- Cs2TaI6 [P-3m1]: DFT-LDA volume 37.3 Å^3/atom